First-principles data

compound & case & theory & remark & energy of the transition state less that on the clean surface, both relative to the gas [eV] \\
\hline
cleavage of Ta(CH$_3$)$_3$Cl$_2$* into Ta(CH$_3$)$_3$Cl* + Cl* on an Al$_3$Ta(110) slab terminated by Al and pre-covered by 7.2 CH$_3$ per nm² & 1.4 nm² cell & optB88-vdW//rev-vdW-DF2 & the same calculation in rev-vdW-DF2 missed its lab check on clean surfaces' barriers; the layer has a lower arrangement that the search missed; only an estimate, as no saddle converged; it binds differently on the clean surface & 1.67 \\
the reaction Rh(acac)(CO)2* → Rh(CH3C(O)CHC(CH2)O)(CO)2* + H* on Rh(211) precovered with 1.7 acac per nm² & 1.78 nm² cell, acac: acetylacetonate & r²SCAN+rVV10//rev-vdW-DF2 & the same calculation in rev-vdW-DF2 missed its lab check on clean surfaces' barriers; the slab's lower magnetic state isn't used; it binds differently on the clean surface & 1.59 \\
MoCl$_5$* dissociation to MoCl$_4$* + Cl* on CO/Mo(321) with 7.2 CO species/nm² & 1.11 nm² cell & RPBE//rev-vdW-DF2 & the layer rearranges into a higher form than its reference, and a lower one may exist; the clean surface's value is doubtful & 3.10 \\
reaction Ru(C2H5)Cp(CO)2* → Ru(cyclo[CCHCHCHCH])(C2H5)(CO)2* + H* on Ru(10-15) precovered with 11.8 H per nm² & 1.69 nm² cell & optB88-vdW//rev-vdW-DF2 & the same calculation in rev-vdW-DF2 missed its lab check on clean surfaces' barriers; only an estimate, as no saddle converged; it binds differently on the clean surface & 1.67 \\
the reaction Ru(dmbd)(CO)3* → Ru(CH3C(CH2)C(CH2)CH2)(CO)3* + H* on Al-terminated RuAl(100) precovered with 1.9 CH3CH(CH2)CH3 per nm² & 1.61 nm² cell, dmbd: 2,3-dimethylbutadiene & RPBE//rev-vdW-DF2 & DFT didn't follow the whole path; it binds differently on the clean surface & 1.09 \\
Ir(acac)(CO)$_2$(a) → Ir(acac)(CO)(a) + CO(a) over Ir(111) carrying a preadsorbed B layer of 23.0 per nm² & 1.61 nm² cell, acac: acetylacetonate & r²SCAN+rVV10//rev-vdW-DF2 & the same calculation in rev-vdW-DF2 missed its lab check on clean surfaces' barriers; the layer has a lower arrangement that the search missed; the barrier may be far too high, as the path may not begin at the reactant's lowest pose; the surface itself rearranges; the search may have missed a lower arrangement of the layer; it binds differently on the clean surface & 1.19 \\
decomposition of WOCl$_4$* to WCl$_4$* + O* over silicon-terminated tetragonal WSi$_2$(112) with preadsorbed tungsten (18.5 atoms/nm²) & 1.24 nm² cell & rev-vdW-DF2 & this method missed its lab check on clean surfaces' barriers; the barrier may be far too high, as the path may not begin at the reactant's lowest pose; the saddle has no imaginary mode on a rigid slab; the layer is metastable; the clean surface was searched harder than the layer; the clean surface's value is doubtful; further bonds break past the saddle & -5.27 \\
reaction Ni(iPr-amd)2* → Ni(CH3CH(CH3)NC(CH2)NCH(CH3)CH3)(iPr-amd)* + H* on Ni/Si-terminated NiSi(111) precovered with 3.9 I per nm² & 1.54 nm² cell, iPr-amd: N,N'-diisopropylacetamidinate & r²SCAN+rVV10//rev-vdW-DF2 & the same calculation in rev-vdW-DF2 missed its lab check on clean surfaces' barriers; the barrier may be too high, as the path starts above the reactants' lowest state; it binds differently on the clean surface & 2.92 \\
reaction Sc(acac)3* → Sc(acac)2* + acac* on Al/Sc-terminated Al3Sc(111) precovered with 10.3 Sc per nm² & 2.03 nm² cell, acac: acetylacetonate & optB88-vdW//rev-vdW-DF2 & the same calculation in rev-vdW-DF2 missed its lab check on clean surfaces' barriers; the saddle has no imaginary mode on a rigid slab; it binds differently on the clean surface & -9.02 \\
reaction Co(acac)2* → Co(CH3C(O)CHC(CH2)O)(acac)* + H* on Co/Si-terminated CoSi(100) precovered with 1.9 acac per nm² & 1.56 nm² cell, acac: acetylacetonate & rev-vdW-DF2 & this method missed its lab check on clean surfaces' barriers; it binds differently on the clean surface & 2.48 \\
reaction Cu(dmap)2* → Cu(CH3N(CH3)CH2CH(CH2)O)(dmap)* + H* on Al-terminated θ-CuAl2(001) precovered with 15.9 Al per nm² & 1.83 nm² cell, dmap: 1-dimethylamino-2-propoxide & r²SCAN+rVV10//rev-vdW-DF2 & the same calculation in rev-vdW-DF2 missed its lab check on clean surfaces' barriers; the surface itself rearranges; the clean surface was searched harder than the layer; only an estimate, as no saddle converged; it binds differently on the clean surface & 0.73 \\
MoF$_5$* → MoF$_4$* + F* on Cl-precovered, Si-terminated Mo$_3$Si(110) (7.4 Cl/nm²) & 1.35 nm² cell & optB88-vdW//rev-vdW-DF2 & the same calculation in rev-vdW-DF2 missed its lab check on clean surfaces' barriers; the saddle has no imaginary mode on a rigid slab; the layer rearranges into a higher form than its reference, and a lower one may exist & 2.11 \\
loss of SiH$_3$ from adsorbed SiH$_3$CH$_3$, giving CH$_3$* and SiH$_3$*, on Si-terminated TaSi$_2$(10$\bar{1}$2) already carrying 7.9 CH$_3$O per nm² & 1.53 nm² cell & RPBE//rev-vdW-DF2 & the layer has a lower arrangement that the search missed; the barrier may be too high, as the path starts above the reactants' lowest state; the surface itself rearranges; counts from the reactant's rearranged layer; the top may be too high, as its layer is in a higher form than the reactant's; the search may have missed a lower arrangement of the layer; may include a further rebuilding of the surface; the clean surface's value is doubtful; it binds differently on the clean surface & 4.10 \\
surface reaction SiCl$_4$* → SiCl$_3$* + Cl* on the (110) face of CsCl-type RuSi with mixed Ru–Si termination and 16.5 preadsorbed Ru per nm² & 0.97 nm² cell & optB88-vdW//rev-vdW-DF2 & the same calculation in rev-vdW-DF2 missed its lab check on clean surfaces' barriers; the program warned about an electronic state; the saddle is mainly another motion than the bond's breaking; it binds differently on the clean surface; DFT didn't follow the whole path; the clean surface's value is doubtful; further bonds break past the saddle & -0.87 \\
the reaction Ni(dmap)2* → Ni(CH3N(CH3)CH2C(CH3)O)(dmap)* + H* on Al/Ni-terminated NiAl(110) precovered with 21.9 Ni per nm² & 1.64 nm² cell, dmap: 1-dimethylamino-2-propoxide & RPBE//rev-vdW-DF2 & may include the slab's own magnetism; the clean surface was searched harder than the layer; it binds differently on the clean surface & -1.04 \\
dissociation of adsorbed RhF$_3$ into adsorbed RhF$_2$ and F on Al/Rh-terminated RhAl(110) with 3.0 preadsorbed Cl atoms per nm² & 1.01 nm² cell & RPBE//rev-vdW-DF2 & the saddle has no imaginary mode on a rigid slab; the saddle is mainly another motion than the bond's breaking; the clean surface's value is doubtful; further bonds break past the saddle & -0.82 \\